crystal	system	method	remark	result
reaction Sc(Me-amd)3(g) + 3/2 [AlH(CH3)2]2(g) → Al3Sc(s) + 3 CH3CHNCH3(g) + 3/2 C2H4(g) + 3 HCN(g) + 3 H2(g) + 3 CH4(g)	Me-amd: N,N'-dimethylacetamidinate	rev-vdW-DF2	this method missed its lab check, putting depositions too far uphill	reaction free energy with each gas at 1 bar (300 °C) -0.52 eV
reaction 1/2 [RhCl(PF3)2]2(g) → Rh(s) + 2 PF3(g) + 1/2 Cl2(g)	-	RPBE//rev-vdW-DF2	this method missed its lab check, putting depositions too far uphill	reaction free energy with each gas at 1 bar (200 °C) 0.14 eV; reaction free energy with each gas at 1 bar (300 °C) -0.17 eV
reaction 9/2 [Cu(Me-amd)]2(g) + 9 [Al(CH3)2Cl]2(g) → Cu9Al4(s) + 9 Al(Me-amd)Cl2(g) + 5 Al(CH3)3(g) + 21 CH3(g)	Me-amd: N,N'-dimethylacetamidinate	r2SCAN+rVV10//rev-vdW-DF2	this method missed its lab check, putting depositions too far uphill	reaction free energy with each gas at 1 bar (400 °C) -1.13 eV
the reaction Mo(PF3)6(g) + Si2H6(g) → MoSi2(s) + 6 PF3(g) + 3 H2(g)	-	optB88-vdW//rev-vdW-DF2	this method missed its lab check, putting depositions too far uphill	reaction free energy with each gas at 1 bar (200 °C) -3.75 eV; reaction free energy with each gas at 1 bar (300 °C) -4.76 eV; reaction free energy with each gas at 1 bar (400 °C) -5.76 eV